{"formula": "Ru(CO)(a) → Ru(a) + CO(a) on the (0001) face of ruthenium", "xc": "r²SCAN+rVV10//rev-vdW-DF2", "remark": "the same calculation in rev-vdW-DF2 missed its lab check", "E_a from the adsorbed reactant [eV]": 0.27}
{"formula": "gaseous bis(cyclopentadienyl)dihydridotungsten (WCp2H2)", "case": "W atom (bonded to 2 H and 10 C), isolated gas-phase molecule", "xc": "PBEsol ΔSCF on r²SCAN+rVV10 geometries", "remark": "its lab check passed, but lacked some of these elements; less sure for a transition metal in a compound", "tungsten 4f7/2 core-electron binding energy shift (ΔCEBE) from W bonded to 6 F in gaseous WF6 [eV]": -8.12}
{"formula": "fragmentation of adsorbed SiCl3OH into SiCl3 and OH adspecies on Si-terminated t-WSi2(112)", "xc": "RPBE//rev-vdW-DF2", "remark": "the saddle is mainly another motion than the bond's breaking; the reactant is unbound in this method, so this means little", "E_a from the adsorbed reactant [eV]": 0.81}
{"formula": "an extra Co atom in amorphous HfSiO4", "case": "charge 0, mean over cells' lowest sites", "xc": "r²SCAN+rVV10 on r²SCAN geometries", "remark": "not checked against measurements; a learned potential made the glass; the glass settled further in some cells", "heat of solution relative to bulk Co [eV]": 2.32, "E_sol (ref. free Co atom) [eV]": -2.57}
{"formula": "O vacancy near the SiO2/4H-SiC(11-20) interface", "case": "at a depth of 3.9 Å in amorphous SiO2 from interface 1, 2-fold coordinated by Si", "xc": "HSE06", "remark": "one site in one model", "total spin magnetic moment (q = +1) [μ_B]": 1, "d_min(Si–Si) across the vacancy, q = +1 [angstrom]": 4.40, "highest Hirshfeld atomic spin density, on Si, q = +1 [μ_B]": 0.66}
{"formula": "third transition state in the aqueous cleavage of the Si-Ge bond of Si(GeH3)(OH)2-GeH3 (a cluster model of SiGe) by F⁻", "case": "3 further explicit waters, etchant at 1 mol/L, associative path; at this point: H transfer", "xc": "ωB97M-V/SMD//B3LYP-D4", "IAO-derived charge of the silicon center [e]": 1.60, "IAO charge q(Ge) of the leaving atom [e]": -0.10}
{"formula": "gas-phase ligand exchange WH2Cp2 + AlCl3 → WH2CpCl + AlCpCl2", "xc": "PW6B95-D3(BJ)//ωB97X-D3(BJ)", "remark": "not checked against measurements; DFT didn't confirm the whole path", "298 K enthalpy of the transition structure for elementary step 1 of 2 on the singlet PES relative to infinitely separated reactants [kJ/mol]": 40.0}
{"formula": "gas-phase ion-pair formation e⁻ + SiF2(OtBu) → SiF2⁻ + OtBu⁺ (rearranged) + e⁻", "xc": "r²SCAN-D4//ωB97X-D3(BJ)", "remark": "not checked against measurements", "thermochemical threshold at 0 K [eV]": 8.53}
{"formula": "amorphous InGaZnO4 (cooled at 270 K/ps)", "case": "Ga atom (bonded to 4 O; 3.05 Å from the defect) at an O vacancy (charge +2; the missing O was bonded to 2 In and 2 Zn; nearest metals Zn at 1.6 Å, Zn at 1.9 Å, In at 2.5 Å, In at 2.6 Å and Ga at 3.0 Å)", "xc": "HSE06 on r²SCAN geometries", "remark": "such values missed their lab check; a learned potential made the glass; includes a lasting rearrangement of the glass", "⁷¹Ga quadrupole coupling C_Q (eQV_zz/h) [MHz]": 13.2}
{"formula": "Si2Cl6/m-HfO2(-111) (clean surface)", "case": "coverage 0.76 per nm², reacted: split into Si2Cl4 (on Hf and O) and 2 × Cl (on Hf), 2 Si-Cl bonds opened", "xc": "RPBE-D3//r²SCAN+rVV10", "remark": "not checked against measurements; other products may be lower", "reactive chemisorption energy, gas-phase reference (negative = exothermic) [eV]": -3.17}
{"formula": "gaseous CHBrI2⁺", "case": "doublet, rearranged, cation of: bromodiiodomethane", "xc": "ωB97X-D3(BJ)", "C Hirshfeld charge [e]": -0.07, "H Hirshfeld charge [e]": 0.10, "Br Hirshfeld charge [e]": 0.13, "Hirshfeld charge on each I atom [e]": 0.42, "Hirshfeld ρ_s(C)": 0.02, "Hirshfeld ρ_s(H)": 0.00}
{"formula": "carbon", "sg": "Fd-3m, no. 227", "case": "Cd(C) defect", "xc": "DD-RSH-CAM", "remark": "a charge may not be stable", "highest stable defect charge state [e]": 2}